Simulation summary

GGA-PBEsol gives Sc7Cl10 (space group C2/m) a density of states within about 0.4 eV of the Fermi level of 0.556 states/eV per atom.